Q: What does DD-RSH-CAM give for oxygen-site carbon in monoclinic HfO₂ (4e site, 3 Hf + 1 O neighbors, mean distance 2.19 Å)?
A: The transition level above valence band (+4/+3) is 3.16 eV, the transition level below conduction band (+4/+3) is 3.63 eV, the transition level above valence band (-1/-2) is 4.38 eV and the transition level below conduction band (-1/-2) is 2.41 eV.